Within hybrid DFT (HSE06), interstitial H near the interface of HfO2/SiO2 on Si0.75Ge0.25(001) strained to Si (0.6 Å into the amorphous SiO2 from interface 4, the lower (001) face of Si0.75Ge0.25 against SiO2, bonded to 2 Si at charge +1, bonded to 1 Si at charge -1) (remark: one site in one model) is found to have an intrinsic atomic orbital charge, H atom, q = -1 of -0.12 e.